monoclinic AgGeSiP$_{3}$ (Cm), (010) surface, slab thickness = 5.6 Å; HSE06 hybrid DFT; calculated E$_{g}$: 0.00 eV
monoclinic ZrTiN (C2/m), (010) surface, slab thickness = 9.5 Å; HSEsol; calculated E$_{g}$: 0.00 eV
Ba2GeO4 (I4/mmm), (001) surface, 19.4 Å film; HSE06 hybrid DFT; calculated E$_{g}$: 3.21 eV
Na3BrI2 (Immm), (100) surface, 11.0 Å film; r2SCAN meta-GGA; calculated E$_{g}$: 3.98 eV
orthorhombic In$_{5}$As$_{2}$Sb$_{3}$ (Imm2), (100) surface, slab thickness = 9.0 Å; rMS-RPBEl; calculated E$_{g}$: 0.90 eV; vs lab value: bulk InAs0.4Sb0.6 (alloy, F-43m): optical gap 0.1 eV (298 K, approximate composition of gap minimum; may be raised by Moss-Burstein shift, optical absorption)
monoclinic V$_{3}$PtN (C2/m), (100) surface, slab thickness = 4.4 Å; HSE03; calculated E$_{g}$: 0.00 eV
hexagonal Zr$_{2}$CrTi$_{3}$ (P6$_{3}$/mmc); r2SCAN meta-GGA; calculated E$_{g}$: 0.00 eV
NaLiZnTe2 (P3m1), (11-20) surface, 13.3 Å film; HSE06 hybrid DFT; calculated E$_{g}$: 2.43 eV
cubic Cs$_{2}$KRhCl$_{6}$ (Fm$\bar{3}$m); SG4; calculated E$_{g}$: 1.63 eV
rhombohedral CsIBr$_{2}$ (R$\bar{3}$m), (10$\bar{1}$0) surface, slab thickness = 3.7 Å; DFT-LDA (remark: doubtful: a label or description may not fit the structure that was computed); calculated E$_{g}$: 2.52 eV
orthorhombic IrAsTe (Pca2$_{1}$), (010) surface, slab thickness = 12.3 Å; r2SCAN+D3(BJ); calculated E$_{g}$: 0.70 eV
orthorhombic TaNb$_{5}$Mo$_{6}$ (Immm), (001) surface, slab thickness = 6.8 Å; r2SCAN meta-GGA; calculated E$_{g}$: 0.00 eV
hexagonal Hf$_{2}$Co$_{3}$Ge (P6$_{3}$/mmc), (10$\bar{1}$0) surface, slab thickness = 12.9 Å; r2SCAN meta-GGA; calculated E$_{g}$: 0.00 eV
RhPdAs, (10$\bar{1}$0) surface slab, thickness t ≈ 11 Å (ordered-cell indices), Ni substitution at the outermost Pd sites; HISS; calculated E$_{g}$: 0.00 eV
rhombohedral Sc$_{2}$Ag$_{2}$C (R$\bar{3}$m); r2SCAN meta-GGA; calculated E$_{g}$: 0.00 eV
normal spinel MnGa$_{2}$O$_{4}$; PBEsol+DMFT (remark: not the ground state); calculated E$_{g}$: 3.52 eV